According to r2SCAN+rVV10, the reaction O-Y(MeCp)2* + O3 → O-Y(MeCp)(MeCpO3)* (oxidant's insertion; following O-H* + Y(MeCp)3 → O-Y(MeCp)2* + MeCpH; the grafted Y is bonded to one O and one OH of the surface) on α-cristobalite SiO2(101) with single silanols (one OH per surface Si) at 4.9 per nm² (1.63 nm² cell) (remark: not checked against measurements; an electron probably moves on adsorption; its electronic state is in doubt; one determinant describes ozone poorly; the surface has already gained unpaired spins) has an Ea (relative to the adsorbed state) of 0.22 eV.